crystal; space group; case; functional; remark; result
vacancy-ordered double perovskite rubidium hexabromostannate; -; -; HSE06; doubtful; computed widest DOS gap near the Fermi level E_F 2.328 eV
BaSrPt2As2; P-3m1; neutral Pt vacancy, 24-atom cell; LDA; doubtful; density of states N(E) averaged over approximately E_F ± 0.4 eV 0.511 states/eV per atom
CrNb2CN2; Imm2; -; r2SCAN; -; volume per atom 10.4 Å3/atom
RuCuAl4; R-3m, no. 166; -; PBEsol; -; density of states N(E) averaged over approximately E_F ± 0.4 eV 0.392 states/eV per atom